First-principles data

Within r2SCAN, Y3Ni7Al2 (R-3m) is found to have a bulk modulus B of 131 GPa.